| Crystal | Symmetry | Case | Method | Remark | Result |
|---|---|---|---|---|---|
| Pt | Fm-3m | Re on Pt's site at the top of the slip by 1/6[11-2] on (111) | RPBE on r2SCAN geometries | not checked against measurements; the reference site may not be converged | E_seg at the site nearest the fault plane, negative for binding -0.011 eV; segregation energy at the lowest-energy site near the fault (negative = bound) -0.039 eV |
| Au (gold) | Fm-3m, no. 225 | interstitial hydrogen at a coherent (111) twin boundary | r2SCAN (VASP) | not checked against measurements | E_seg at the most favorable fault site, negative for attraction to the fault -0.030 eV |
| SiC (silicon carbide) | P6_3mc, no. 186 | He_i at the (0001) quadruple Shockley-type stacking fault (4,4), 4H polytype, Zhdanov numbers counted towards the Si face, charge 0 | r2SCAN (VASP) | not checked against measurements | E_seg to the most favorable site near the fault center (negative = binding) -0.004 eV |
| Nb (niobium) | Im-3m, no. 229 | Pt_Nb at the (112) CTB, after sliding sideways from the ideal structure | RPBE on r2SCAN geometries | not checked against measurements | E_seg at the site nearest the fault plane, negative for binding 0.043 eV |